Calculated properties

Within r2SCAN, LaNb2Ge2 [I4/mmm] is found to have an average Bader charge of La of 1.49 e, an average Bader charge of Nb of 0.54 e and an average Bader charge of Ge of -1.29 e.

the molybdenum antimonide MoSb2 [Cmc21, orthorhombic] was studied in r2SCAN, where its average Bader charge of Mo equals 0.34 e and its average Bader charge of Sb equals -0.17 e.

Within r²SCAN+rVV10, the sodium barium iodide Na6BaI8 [Fm-3m, cubic] is found to have an average Bader charge of Na of 0.87 e, an average Bader charge of Ba of 1.46 e and an average Bader charge of I of -0.84 e.

PrCuSn intermetallic [P63/mmc, hexagonal] was studied in r2SCAN, where its average Bader charge of Pr equals 1.52 e, its average Bader charge of Cu equals -0.49 e and its average Bader charge of Sn equals -1.03 e.

Cs2ReH9 [P-62m] was studied in r2SCAN, where its average Bader charge of Cs equals 0.85 e, its average Bader charge of Re equals 1.24 e and its average Bader charge of H equals -0.33 e.

Within r2SCAN, MgHfCoRh intermetallic [P4mm, tetragonal] is found to have an average Bader charge of Mg of 1.57 e, an average Bader charge of Hf of 1.49 e, an average Bader charge of Co of -1.36 e and an average Bader charge of Rh of -1.69 e.

the potassium copper protactinium selenide KCuPaSe4 [P21/m, monoclinic] was studied in r²SCAN+rVV10, where its average Bader charge of K equals 0.82 e, its average Bader charge of Cu equals 0.35 e, its average Bader charge of Pa equals 2.12 e and its average Bader charge of Se equals -0.82 e.

Within r2SCAN, Mg4Rh2PdAu intermetallic [R-3m, rhombohedral] is found to have an average Bader charge of Mg of 1.59 e, an average Bader charge of Rh of -1.54 e, an average Bader charge of Pd of -1.58 e and an average Bader charge of Au of -1.72 e.